Simulation summary

| Crystal | Case | Functional | Remark | Result |
|---|---|---|---|---|
| polar orthorhombic (Pca21) ZrO2 with La on 6.25% of the cation sites and compensating vacancies on 1.56% of the O sites | (001) film at +2% biaxial strain, one quasi-random Zr30La2O63 cell, single domain, axis 1 the long one and 3 along the polarization as counted from fluorite | LDA | not checked against measurements | piezoelectric charge constant d33,f of a clamped film, perpendicular to the film plane -7.20 pm/V |
| wurtzite AlN doped with 16.7% Gd on the cation sites | (0001) layer biaxially strained by 0%, one quasi-random Al40Gd8N48 structure, one polar domain | PBEsol | the same calculation in r2SCAN+rVV10 missed its lab check | piezoelectric charge constant d33,f of a clamped film, perpendicular to the film plane 6.18 pm/V |
| HfO2 (polar orthorhombic Pca2₁) doped with Sr on 3.12% of the cation sublattice and charge-balanced by vacancies on 1.56% of O sites | (001)-oriented film, ε = +2% (biaxial), one Hf31SrO63 special quasirandom structure, monodomain, x1 along the long cell axis, x3 along P referenced to fluorite | r2SCAN | not checked against measurements | piezoelectric charge constant d33,f of a clamped film, perpendicular to the film plane -6.55 pm/V |
| Hf0.5Zr0.5O2 (polar orthorhombic, No. 29) doped with Al and Ta on 12.5% and 12.5% of the cation sites respectively | σ = 0, Hf12Zr12Al4Ta4O64 SQS (one configuration), monodomain, direction 1 = longest axis, direction 3 = +P defined from the fluorite structure | PBEsol | not checked against measurements; functionals disagree widely | film piezoelectric modulus d33,f under substrate clamping, along c -9.24 pm/V |
| polar orthorhombic HfO2 (space group Pca2₁) | single-domain (001) epitaxial film at +3% in-plane biaxial strain, 1 ∥ long axis, 3 ∥ polarization defined relative to the fluorite phase | r2SCAN | not checked against measurements | piezoelectric charge constant d33,f of a clamped film, perpendicular to the film plane -7.92 pm/V |
| zirconium-doped wurtzite Al0.75Sc0.25N (6.25% of the cation sites) with 2.08% compensating cation vacancies | (0001) layer biaxially strained by -2%, one quasi-random Al32Sc12Zr3N48 structure, one polar domain | r2SCAN | the same calculation in r2SCAN+rVV10 missed its lab check | piezoelectric charge constant d33,f of a clamped film, perpendicular to the film plane 8.66 pm/V |
| Hf0.5Zr0.5O2 (polar orthorhombic, No. 29) doped with La and Ta on 6.25% and 6.25% of the cation sites respectively | (001)-oriented film, ε = 0% (biaxial), one Hf14Zr14La2Ta2O64 special quasirandom structure, monodomain, x1 along the long cell axis, x3 along P referenced to fluorite | r2SCAN+rVV10 | not checked against measurements | piezoelectric charge constant d33,f of a clamped film, perpendicular to the film plane -4.74 pm/V |
| polar Pca2₁ phase of HfO2 with 12.5 cat.% Ti | (111)-oriented film, ε = -2% (biaxial), one Hf28Ti4O64 special quasirandom structure, monodomain, x1 along the long cell axis, x3 along P referenced to fluorite | r2SCAN+rVV10 | not checked against measurements | piezoelectric charge constant d33,f of a clamped film, perpendicular to the film plane -2.44 pm/V |
| La,Si-codoped polar orthorhombic (Pca2_1) ZrO2 with La on 6.25% and Si on 3.12% of the cation sites and compensating vacancies on 1.56% of the O sites | σ = 0, Zr29La2SiO63 SQS (one configuration), monodomain, direction 1 = longest axis, direction 3 = +P defined from the fluorite structure | r2SCAN | not checked against measurements; the polar phase is strongly distorted | film piezoelectric modulus d33,f under substrate clamping, along c -5.24 pm/V |
| wurtzite AlN with Mg on 8.33% of the cation sites and Hf on 8.33% of the cation sites | (0001) film at -2% biaxial strain, one quasi-random Al40Mg4Hf4N48 cell, single domain | r2SCAN | the same calculation in r2SCAN+rVV10 missed its lab check | piezoelectric charge constant d33,f of a clamped film, perpendicular to the film plane 3.98 pm/V |
| polar orthorhombic (Pca21) HfO2 with In on 6.25% of the cation sites and compensating vacancies on 1.56% of the O sites | (111) film at -2% biaxial strain, one quasi-random Hf30In2O63 cell, single domain, axis 1 the long one and 3 along the polarization as counted from fluorite | r2SCAN | not checked against measurements | piezoelectric charge constant d33,f of a clamped film, perpendicular to the film plane -2.91 pm/V |
| polar orthorhombic ZrO2 (space group Pca2₁) | single-domain (011) epitaxial film at +1% in-plane biaxial strain, 1 ∥ long axis, 3 ∥ polarization defined relative to the fluorite phase | LDA | not checked against measurements | piezoelectric charge constant d33,f of a clamped film, perpendicular to the film plane -2.42 pm/V |
| AlN (wurtzite) | film orientation (0001), biaxial strain +2%, domain state: single | r2SCAN | not checked against measurements | piezoelectric charge constant d33,f of a clamped film, perpendicular to the film plane 5.70 pm/V |
| Hf0.5Zr0.5O2 (polar orthorhombic Pca2₁) doped with Ba on 3.12% of the cation sublattice and charge-balanced by vacancies on 1.56% of O sites | (111)-oriented film, ε = 0% (biaxial), one Zr16Hf15BaO63 special quasirandom structure, monodomain, x1 along the long cell axis, x3 along P referenced to fluorite | PBEsol | not checked against measurements | piezoelectric charge constant d33,f of a clamped film, perpendicular to the film plane -2.59 pm/V |
| wurtzite AlN doped with 33.3% Y on the cation sites | (0001) layer biaxially strained by 0%, one quasi-random Al32Y16N48 structure, one polar domain | PBEsol | the same calculation in r2SCAN+rVV10 missed its lab check | piezoelectric charge constant d33,f of a clamped film, perpendicular to the film plane 10.75 pm/V |
| ZrO2 (polar orthorhombic Pca2₁) doped with Ba on 3.12% of the cation sublattice and charge-balanced by vacancies on 1.56% of O sites | (111)-oriented film, ε = +2% (biaxial), one Zr31BaO63 special quasirandom structure, monodomain, x1 along the long cell axis, x3 along P referenced to fluorite | r2SCAN | not checked against measurements | piezoelectric charge constant d33,f of a clamped film, perpendicular to the film plane -1.91 pm/V |
| Hf0.5Zr0.5O2 (polar orthorhombic Pca2₁) doped with Mg on 3.12% of the cation sublattice and charge-balanced by vacancies on 1.56% of O sites | (111)-oriented film, ε = +1% (biaxial), one Zr16Hf15MgO63 special quasirandom structure, monodomain, x1 along the long cell axis, x3 along P referenced to fluorite | r2SCAN+rVV10 | not checked against measurements | piezoelectric charge constant d33,f of a clamped film, perpendicular to the film plane -1.04 pm/V |
| Hf0.5Zr0.5O2 (polar orthorhombic Pca2₁) doped with Ga on 6.25% of the cation sublattice and charge-balanced by vacancies on 1.56% of O sites | (111)-oriented film, ε = 0% (biaxial), one Hf15Zr15Ga2O63 special quasirandom structure, monodomain, x1 along the long cell axis, x3 along P referenced to fluorite | PBEsol | not checked against measurements | piezoelectric charge constant d33,f of a clamped film, perpendicular to the film plane -3.04 pm/V |
| ZrO2 (polar orthorhombic, No. 29) doped with Y and Nb on 6.25% and 6.25% of the cation sites respectively | (001)-oriented film, ε = -2% (biaxial), one Zr28Y2Nb2O64 special quasirandom structure, monodomain, x1 along the long cell axis, x3 along P referenced to fluorite | r2SCAN | not checked against measurements | piezoelectric charge constant d33,f of a clamped film, perpendicular to the film plane -2.03 pm/V |
| polar Pca2₁ phase of Hf0.5Zr0.5O2 with 6.25 cat.% Ce | (001)-oriented film, ε = +1% (biaxial), one Hf15Zr15Ce2O64 special quasirandom structure, monodomain, x1 along the long cell axis, x3 along P referenced to fluorite | LDA | not checked against measurements | piezoelectric charge constant d33,f of a clamped film, perpendicular to the film plane -5.49 pm/V |
| wurtzite AlN co-doped with Mg (33.3% of cation sites) and Ta (16.7% of cation sites) | single-domain, fully relaxed Al24Mg16Ta8N48 supercell, one special quasi-random structure | r2SCAN+rVV10 | this method missed its lab check; functionals disagree widely | film piezoelectric modulus d33,f under substrate clamping, along c 21.69 pm/V |
| polar orthorhombic Hf0.5Zr0.5O2 containing Si on 6.25% of cation sites and uncompensated V_O on 1.56% of O sites | σ = 0, Hf15Zr15Si2O63 SQS (one configuration), monodomain, direction 1 = longest axis, direction 3 = +P defined from the fluorite structure | r2SCAN | not checked against measurements; the polar phase is strongly distorted | film piezoelectric modulus d33,f under substrate clamping, along c -6.71 pm/V |
| wurtzite AlN with Gd on 8.33% of the cation sites | (0001) film at +1% biaxial strain, one quasi-random Al44Gd4N48 cell, single domain | LDA | the same calculation in r2SCAN+rVV10 missed its lab check | piezoelectric charge constant d33,f of a clamped film, perpendicular to the film plane 6.70 pm/V |
| wurtzite AlN co-doped with Ca (8.33% of cation sites) and Zr (8.33% of cation sites) | (0001) layer biaxially strained by +1%, one quasi-random Al40Ca4Zr4N48 structure, one polar domain | r2SCAN | the same calculation in r2SCAN+rVV10 missed its lab check | piezoelectric charge constant d33,f of a clamped film, perpendicular to the film plane 7.19 pm/V |
| HfO2 (polar orthorhombic, No. 29) doped with Al and Ta on 6.25% and 6.25% of the cation sites respectively | (001)-oriented film, ε = -2% (biaxial), one Hf28Al2Ta2O64 special quasirandom structure, monodomain, x1 along the long cell axis, x3 along P referenced to fluorite | r2SCAN | not checked against measurements | piezoelectric charge constant d33,f of a clamped film, perpendicular to the film plane -1.66 pm/V |
| polar orthorhombic (Pca21) ZrO2 with Sr on 6.25% of the cation sites and compensating vacancies on 3.12% of the O sites | (001) film at 0% biaxial strain, one quasi-random Zr30Sr2O62 cell, single domain, axis 1 the long one and 3 along the polarization as counted from fluorite | r2SCAN | not checked against measurements | piezoelectric charge constant d33,f of a clamped film, perpendicular to the film plane -4.10 pm/V |
| Hf0.5Zr0.5O2 (polar orthorhombic Pca2₁) doped with Gd on 6.25% of the cation sublattice and charge-balanced by vacancies on 1.56% of O sites | (001)-oriented film, ε = 0% (biaxial), one Hf15Zr15Gd2O63 special quasirandom structure, monodomain, x1 along the long cell axis, x3 along P referenced to fluorite | PBEsol | not checked against measurements | piezoelectric charge constant d33,f of a clamped film, perpendicular to the film plane -3.91 pm/V |
| wurtzite AlN co-doped with Zn (16.7% of cation sites) and Hf (16.7% of cation sites) | (0001) layer biaxially strained by 0%, one quasi-random Al32Zn8Hf8N48 structure, one polar domain | PBEsol | the same calculation in r2SCAN+rVV10 missed its lab check | piezoelectric charge constant d33,f of a clamped film, perpendicular to the film plane 9.12 pm/V |
| wurtzite Al0.67Sc0.33N doped with 8.33% B on the cation sites | (0001) layer biaxially strained by -3%, one quasi-random Al28Sc16B4N48 structure, one polar domain | r2SCAN | the same calculation in r2SCAN+rVV10 missed its lab check | piezoelectric charge constant d33,f of a clamped film, perpendicular to the film plane 5.91 pm/V |
| Mo-substituted orthorhombic Pca2_1 ZrO2 (Mo on 12.5% of cation sites) compensated by vacancies on 6.25% of cation sites | σ = 0, Zr26Mo4O64 SQS (one configuration), monodomain, direction 1 = longest axis, direction 3 = +P defined from the fluorite structure | HSE06 | not checked against measurements; the polar phase is strongly distorted; functionals disagree widely | film piezoelectric modulus d33,f under substrate clamping, along c -1.05 pm/V |
| polar orthorhombic Hf0.5Zr0.5O2 (space group Pca2₁) | (001)-oriented film, ε = -1% (biaxial), one Hf16Zr16O64 special quasirandom structure, monodomain, x1 along the long cell axis, x3 along P referenced to fluorite | LDA | not checked against measurements | piezoelectric charge constant d33,f of a clamped film, perpendicular to the film plane -3.30 pm/V |
| wurtzite Al0.67Sc0.33N doped with 16.7% Ga on the cation sites | (0001) layer biaxially strained by +1%, one quasi-random Al24Sc16Ga8N48 structure, one polar domain | r2SCAN+rVV10 | this method missed its lab check | piezoelectric charge constant d33,f of a clamped film, perpendicular to the film plane 13.99 pm/V |